{"compound": "a-InGaZnO4 (low density, 5.24 g/cc)", "system": "O atom (of a hydroxyl; neighbours Ga at 1.94 Å (which has 5 O), In at 2.31 Å (6 O); H at 0.968 Å; 0.97 Å from the defect) at interstitial H (charge +1; as a hydroxyl; nearest metals Ga at 2.4 Å, Ga at 2.6 Å, In at 2.8 Å, In at 3.1 Å and Zn at 3.3 Å)", "method": "r²SCAN with a full core hole", "remark": "such values missed their lab check; a learned potential made the glass; includes a lasting rearrangement of the glass", "E_onset(with defect) − E_onset(without defect) for the same atom's O K-edge absorption [eV]": 2.19, "change in oxygen K-edge X-ray absorption centroid energy from that of the same atom without the defect [eV]": 0.81}